First-principles data

With r2SCAN + spin-orbit coupling, we obtain for p-type conduction in Sr$_{4}$Al$_{6}$O$_{12}$Te [I$\bar{4}$3m, #217] (remark: The holes are so heavy that they may hop rather than move in bands, which the calculation assumes) a S (600 K, doping 1e+18 cm⁻³) of 780 μV K⁻¹, a S (600 K, doping 1e+19 cm⁻³) of 581 μV K⁻¹, a S (600 K, doping 1e+20 cm⁻³) of 382 μV K⁻¹ and a S (600 K, doping 1e+21 cm⁻³) of 176 μV K⁻¹.
With HSE06 + spin-orbit coupling, we obtain for p-type conduction in Sr$_{4}$N$_{2}$S [Cmcm, #63] a S (600 K, doping 1e+18 cm⁻³) of 650 μV K⁻¹, a S (600 K, doping 1e+19 cm⁻³) of 452 μV K⁻¹, a S (600 K, doping 1e+20 cm⁻³) of 260 μV K⁻¹ and a S (600 K, doping 1e+21 cm⁻³) of 108 μV K⁻¹.
Calculations on electrons in SrCa4O5 [C2/m] with r2SCAN + spin-orbit coupling yield a S (600 K, doping 1e+18 cm⁻³) of -618 μV K⁻¹, a S (600 K, doping 1e+19 cm⁻³) of -421 μV K⁻¹, a S (600 K, doping 1e+20 cm⁻³) of -229 μV K⁻¹ and a S (600 K, doping 1e+21 cm⁻³) of -78 μV K⁻¹.
With HSE06 + spin-orbit coupling, we obtain for p-type conduction in Tl$_{3}$BSe$_{3}$ [P2$_{1}$/m, #11] a S (600 K, doping 1e+18 cm⁻³) of 550 μV K⁻¹, a S (600 K, doping 1e+19 cm⁻³) of 353 μV K⁻¹, a S (600 K, doping 1e+20 cm⁻³) of 167 μV K⁻¹ and a S (600 K, doping 1e+21 cm⁻³) of 55 μV K⁻¹.
With HSE06 + spin-orbit coupling, we obtain for holes in Ca3GeN3 [R-3] a S (600 K, doping 1e+18 cm⁻³) of 704 μV K⁻¹, a S (600 K, doping 1e+19 cm⁻³) of 506 μV K⁻¹, a S (600 K, doping 1e+20 cm⁻³) of 309 μV K⁻¹ and a S (600 K, doping 1e+21 cm⁻³) of 126 μV K⁻¹.
With r2SCAN + spin-orbit coupling, we obtain for free carriers (electrons) in AlB2-type zirconium diboride [P6/mmm, #191] (remark: The undoped crystal's own electrons and holes change the coefficient by 10 μV/K or more up to 10²¹ per cm³ at 300 K, up to 10²¹ at 600 K and up to 10²¹ at 900 K, and the second set's often at heavier doping and lower temperature too. Those values hang on the overlap, and on giving electrons and holes the same relaxation time. r2SCAN can close a real gap. HSE06 gives these bands no gap) a S (600 K, doping 1e+18 cm⁻³) of -23 μV K⁻¹, a S (600 K, doping 1e+19 cm⁻³) of -23 μV K⁻¹, a S (600 K, doping 1e+20 cm⁻³) of -22 μV K⁻¹ and a S (600 K, doping 1e+21 cm⁻³) of -20 μV K⁻¹.
With HSE06 + spin-orbit coupling, we obtain for free carriers (electrons) in YCuMgTe$_{3}$ [P2$_{1}$/m, #11] a S (600 K, doping 1e+18 cm⁻³) of -490 μV K⁻¹, a S (600 K, doping 1e+19 cm⁻³) of -295 μV K⁻¹, a S (600 K, doping 1e+20 cm⁻³) of -126 μV K⁻¹ and a S (600 K, doping 1e+21 cm⁻³) of -53 μV K⁻¹.
Calculations on free carriers (electrons) in Sr$_{3}$SbN [P6$_{3}$/mmc, #194] with r2SCAN + spin-orbit coupling yield a S (600 K, doping 1e+18 cm⁻³) of -597 μV K⁻¹, a S (600 K, doping 1e+19 cm⁻³) of -400 μV K⁻¹, a S (600 K, doping 1e+20 cm⁻³) of -212 μV K⁻¹ and a S (600 K, doping 1e+21 cm⁻³) of -72 μV K⁻¹.
Calculations on holes in In2ZrBr6 [P4/mnc] with r2SCAN + spin-orbit coupling yield a S (600 K, doping 1e+18 cm⁻³) of 680 μV K⁻¹, a S (600 K, doping 1e+19 cm⁻³) of 481 μV K⁻¹, a S (600 K, doping 1e+20 cm⁻³) of 285 μV K⁻¹ and a S (600 K, doping 1e+21 cm⁻³) of 104 μV K⁻¹.
Calculations on p-type conduction in InSb$_{2}$Se [C2/m, #12] with HSE06 + spin-orbit coupling yield a S (600 K, doping 1e+18 cm⁻³) of 48 μV K⁻¹, a S (600 K, doping 1e+19 cm⁻³) of 190 μV K⁻¹, a S (600 K, doping 1e+20 cm⁻³) of 146 μV K⁻¹ and a S (600 K, doping 1e+21 cm⁻³) of 33 μV K⁻¹.
Calculations on free carriers (electrons) in YPSe$_{3}$S [P$\bar{1}$, #2] with r2SCAN + spin-orbit coupling yield a S (600 K, doping 1e+18 cm⁻³) of -634 μV K⁻¹, a S (600 K, doping 1e+19 cm⁻³) of -437 μV K⁻¹, a S (600 K, doping 1e+20 cm⁻³) of -244 μV K⁻¹ and a S (600 K, doping 1e+21 cm⁻³) of -84 μV K⁻¹.
With HSE06 + spin-orbit coupling, we obtain for holes in Ba5As2OS [Cmc21] a S (600 K, doping 1e+18 cm⁻³) of 507 μV K⁻¹, a S (600 K, doping 1e+19 cm⁻³) of 311 μV K⁻¹, a S (600 K, doping 1e+20 cm⁻³) of 134 μV K⁻¹ and a S (600 K, doping 1e+21 cm⁻³) of 46 μV K⁻¹.